{"compound": "clean Ir(111)", "system": "surface Ir atom (bonded to 9 Ir, and to O of the adsorbate; 0.1 Å above the adsorbate-free surface's top heavy atom; one of 4 alike) beside the adsorbed product of the step MoO2Cl2 → MoOCl2* + O*, coverage 0.98 × 10¹⁴ cm⁻²", "method": "r2SCAN+rVV10", "remark": "the product may have lower forms", "smallest bonded Ir–Ir distance [Å]": 2.66, "d_max(Ir–Ir) [Å]": 2.84, "distance from surface Ir to the bonded O atom of the adsorbate [Å]": 2.14}